First-principles data

CuPt-ordered Ga0.5Al0.5As was studied in PET-MAD-S 1.6 (machine-learned potential), where its lowest optical phonon frequency at Γ (imaginary shown as negative) equals 68.57 cm-1. Within PET-OMat-S (machine-learned potential), Ni4AuCuSn2 (R-3m) is found to have a lowest optical phonon frequency at Γ (imaginary shown as negative) of 67.10 cm-1.